Computed values

crystal; symmetry; case; theory; result
SrAuZn2Ga; I4mm; -; MACE-MPA-0 (machine-learned potential); bulk modulus B0 53 GPa
AgPd3AuSn; P1; -; PET-OMat-S (machine-learned potential); "Hill shear modulus 30.38 GPa; VRH Young's modulus 84.54 GPa; maximum zone-centre vibrational frequency of the computational cell 171.0 cm⁻¹; E_mix (ref. Ag4AuSn and Pd4AuSn, both C2) -28.53 meV/atom; Poisson's ratio from the Hill-averaged bulk and shear moduli 0.391; longitudinal wave velocity of the polycrystalline aggregate 3.753 km/s"
ZnCd4SSe4; Imm2; +4.5% shear, axes [100] and [010]; GW (G0W0 from r2SCAN); calculated energy band gap 1.59 eV
LuNbO4; Cmcm; -; TASK; calculated energy band gap 5.39 eV